## ordered In$_{0.5}$Al$_{0.5}$P (P$\bar{4}$m2), Cr dopant on an Al site
HSE06 hybrid DFT results
distance from the Cr atom to its nearest neighbour, P (charge -2): 2.45 Å
displacement of the Cr atom from the lattice site (charge -2): 0.02 Å